Simulation summary

Rh7Ni2 (10-10) (space group P-31m), thickness t = 7.9 Å by DFT (r2SCAN) → net magnetization 0.61 μB/atom
Co3SiGe2 (space group P-3m1) by MS2 → net magnetization 0.45 μB/atom
H4MnO2Cl2 (space group C2/m) by rev-vdW-DF2 (remark: not the ground state) → net magnetization 0.56 μB/atom
FeNi5 (space group Cmmm), (010) surface, 15.6 Å film by DFT (r2SCAN) → net magnetization 1.08 μB/atom
VPd7 (100) (space group I4/mmm), thickness t = 5.8 Å by DFT (r2SCAN) → net magnetization 0.10 μB/atom
Pt2Ni3 (110) (space group I4/mmm), thickness t = 5.7 Å by r2SCAN+rVV10 → net magnetization 0.69 μB/atom
CoNi3 (space group R-3m), (10-10) surface, 4.9 Å film by hybrid DFT (HSE06) (remark: doubtful: the cells may be in different spin or electronic states, so their differences needn't come from the stated change) → net magnetization 1.18 μB/atom
Ru2Rh2Co5Pt (space group C2/m) by DFT (r2SCAN) → net magnetization 1.25 μB/atom
Pt7Ni2 (11-20) (space group P-31m), thickness t = 9.4 Å by r2SCAN+rVV10 → net magnetization 0.48 μB/atom
GdGa2 (space group P6/mmm), (11-20) surface, 4.2 Å film by HSE12s → net magnetization 2.53 μB/atom
Pt3Ni2Au (110) (space group P4/mmm), thickness t = 5.8 Å by v2-sregTM → net magnetization 0.49 μB/atom
IrCo4 (space group I4/mmm) by DFT-PBEsol → net magnetization 1.20 μB/atom
Mg3Gd2Ni2 (110) (space group Cmmm), thickness t = 11.4 Å by DFT-PBEsol → net magnetization 2.07 μB/atom
InMnI3 (001) (space group C2/m), thickness t = 10.6 Å by hybrid DFT (HSE06) (remark: not the ground state) → net magnetization 1.00 μB/atom
Fe4Pt2Pd3 (100) (space group C2/m), thickness t = 16.0 Å by DFT (r2SCAN) → net magnetization 1.63 μB/atom
EuIr2Si2 (space group I4/mmm) by MGGAC → net magnetization 1.36 μB/atom
Mn2Ni12AlCd (space group I4/mmm) by MGGAC → net magnetization 0.85 μB/atom
CoFe3Ni8 (space group Fmmm) by DFT-PBEsol → net magnetization 1.24 μB/atom
Co5Pd3 (11-20) (space group R3m), thickness t = 5.2 Å by DFT (r2SCAN) → net magnetization 1.35 μB/atom
Fe3RuCoNi2 (space group Amm2) by DFT-PBEsol → net magnetization 1.58 μB/atom
CoCu2Al3 (11-20) (space group P3m1), thickness t = 4.1 Å by hybrid DFT (HSE06) (remark: doubtful) → net magnetization 0.29 μB/atom
Fe6Co2N (space group I4/mmm) by DFT (r2SCAN) → net magnetization 2.24 μB/atom
CeTeCl, slab model of the (001) surface, ~8 Å thick, outermost Te replaced by S by TASK → net magnetization 0.33 μB/atom
VOF (space group P41212), (001) surface, 9.1 Å film by HSE12 → net magnetization 0.67 μB/atom
GdRuO4 (space group P21/c), (001) surface, 7.2 Å film by DFT-PBEsol (remark: not the ground state; doubtful) → net magnetization 1.17 μB/atom
LiMnIrO6 (space group P312), (11-20) surface, 5.0 Å film by hybrid DFT (HSE06) → net magnetization 0.33 μB/atom
OsHBr6 (space group C2/m) by rev-vdW-DF2 → net magnetization 0.32 μB/atom
NaCuF3 (space group Pnma), (001) surface, 8.1 Å film by DFT-PBEsol (remark: doubtful: the cell isn't fully relaxed) → net magnetization 0.07 μB/atom
ZrMn2B2 (space group I4/mmm), (100) surface, 10.1 Å film by hybrid DFT (HSE06) → net magnetization 1.06 μB/atom
LaGd2Al3F18 (space group Immm) by DFT (r2SCAN) → net magnetization 0.58 μB/atom
AmCl3 (0001) (space group P6_3/m), thickness t = 8.2 Å by TASK → net magnetization 1.50 μB/atom
Co6Pd (space group R-3m) by DFT-PBEsol → net magnetization 1.46 μB/atom